Task: estimate the PBEsol result for FeCo2NiB2 in Cm.
Answer: cell parameter a 6.931 Å, length of lattice vector b 4.175 Å and lattice parameter c 4.937 Å

Q: What does PBE give for a Bi-for-Te substitution in zinc-blende MgTe (1 in 16)?
A: The cell parameter a is 6.525 Å, the ⟨dNN⟩ (dopant site, 4-fold coordination) is 2.890 Å and the volume change per atom is 0.782 %.

Q: What does PBEsol give for a Zr-for-Hf substitution in Ti3HfCN in Amm2 (1 in 4)?
A: The cell parameter a is 3.120 Å, the length of lattice vector b is 6.982 Å, the lattice parameter c is 7.302 Å, the ⟨dNN⟩ (dopant site, 3-fold coordination) is 2.246 Å and the volume change per atom is 0.354 %.

Task: estimate the r²SCAN+D3(BJ) result for monoclinic InSe in C2/m.
Answer: cell parameter a 11.72 Å, length of lattice vector b 4.103 Å, lattice parameter c 4.761 Å, mass per unit volume 5.994 g/cc, mean nearest-neighbour distance 2.676 Å and lattice angle β of the conventional cell 110.3 deg
When InSe (rhombohedral, R3m) is measured, the density is 5.53 g/cm³.